Calculations on the dissociative attachment process e + H2S → H⁻ + SH in the gas phase with ωB97M-V//ωB97X-D3(BJ) (remark: not checked against measurements) yield a reaction threshold energy from thermochemistry at 0 K of 3.10 eV.
With B3LYP-D4/C-PCM, we obtain for the intermediate in the aqueous cleavage of the Si-N bond of Si(NHSiH3)2(OH)-NHSiH3 (a cluster model of silicon nitride) by F⁻ with NH4⁺ (3 further explicit waters, etchant at 1 mol/L, its parts already together, associative path; at this point: adduct) an internuclear distance of the scissile Si–N bond to the leaving group of 2.022 Å, a length of the new Si-F bond of 1.737 Å and an angle between the newly formed bond and the leaving-group bond of 179 degrees.
With r²SCAN+rVV10, we obtain for anatase TiO2:Mg (1 Mg replacing Ti, 1 O vacancy, 16-formula-unit cell) (lowest arrangement found, stress-free, space group Pm) (remark: not checked against measurements) a lattice constant along the shortest axis of 3.765 Å, an intermediate lattice parameter of 3.794 Å, a largest lattice constant of 9.660 Å, a V/f.u. of 34.50 Å3 and a maximum displacement d_max from ideal sites of 0.64 Å.
With PBE0-D3(BJ)//ωB97X-D3(BJ), we obtain for electron-impact ion-pair formation from gas-phase GeFI3 giving GeI3⁺ and F⁻ (remark: not checked against measurements) a reaction threshold energy from thermochemistry at 0 K of 9.00 eV.